hexagonal Ni2AsBi (space group P-6m2), substitutional indium on the bismuth site, 1 in 8 | MACE-MPA-0 (machine-learned potential) | ΔE_sub -0.22 eV
CaAl2Si2 (space group P-3m1), Fe substituting for Al, 1 in 12 | MACE-MPA-0 (machine-learned potential) | ΔE_sub 0.60 eV
tetragonal WSi2 (space group I4/mmm), Mo substituting for W, 1 in 9 | DFT (PBE) (remark: doubtful: it includes the strain energy of another functional's geometry) | ΔE_sub -0.57 eV
monoclinic Ti6CN5 (space group P2/m), substitutional lead on the titanium site (site 2 of 4), 1 in 12 | DFT (PBE) | ΔE_sub 9.00 eV
fluorite-type CoSi2 (space group Fm-3m), Ag substituting for Co, 1 in 8 | DFT (PBE) | ΔE_sub 2.85 eV
Ti8Si7Ge (space group C2/m), As substituting for Si (site 2 of 5), 1 in 14 | DFT (r2SCAN) (remark: doubtful: it includes the strain energy of another functional's geometry) | ΔE_sub -0.11 eV
tetragonal ordered Ge0.5Si0.5C (space group P-4m2), substitutional indium on the germanium site, 1 in 8 | DFT (LDA) (remark: doubtful: it includes the strain energy of another functional's geometry) | ΔE_sub 2.68 eV
PdPtGe (space group Cm), Pb substituting for Ge (next to 4 Pd and 5 Pt), 1 in 9 | PET-OMat-S (machine-learned potential) | ΔE_sub 1.88 eV
Ca3BN3 (space group P4/mmm), Si substituting for N (next to 1 B), 1 in 12 | PBE+D3(BJ) (remark: doubtful: it includes the strain energy of another functional's geometry) | ΔE_sub 4.71 eV
In4P2AsSb (space group P1), Ge substituting for Sb, 1 in 4 | r²SCAN+rVV10 (remark: doubtful: it includes the strain energy of another functional's geometry) | ΔE_sub 0.84 eV
4H-carborundum, substitutional aluminum on the silicon site (site 1 of 2), 1 in 16 | DFT (PBE) | ΔE_sub 1.63 eV
Sn3GeO8 (space group Pmmm), P substituting for O (site 1 of 4), 1 in 16 | SevenNet-l3i5 (machine-learned potential) | ΔE_sub 5.06 eV